Calculated properties

4H-SiC, substitutional Mn on the Si site, 4H polytype, quasi-cubic (k) Si site, charge +1, 2 unpaired electrons, no free-carrier scattering, 1e20 defects/cm³, 300 K, relaxation-time approximation by HSE06 (partly with r²SCAN force constants) + T-matrix and Boltzmann transport (remark: the same calculation in r2SCAN missed its lab check on dopants that give free carriers; the defect's scattering is probably a little low; leaves out scattering by the defect's spin or reorientation; from a small supercell, whose images affect the defect strongly) => phonon frequency f_50 at 50% of the accumulated κph 3.2 THz, phonon mean free path Λ corresponding to a normalized cumulative thermal conductivity of 50% 1300 nm
beta-Ga2O3 (C2/m), C on O's site, threefold (two tetrahedral Ga neighbors) O site, neutral, C relaxed off the site, 1e20 defects/cm³, 300 K, relaxation-time approximation by PBEsol (partly with r²SCAN force constants) + T-matrix and Boltzmann transport (remark: the same calculation in r2SCAN missed its lab check) => phonon frequency f_50 at 50% of the accumulated κph 2.1 THz, phonon mean free path Λ corresponding to a normalized cumulative thermal conductivity of 50% 82 nm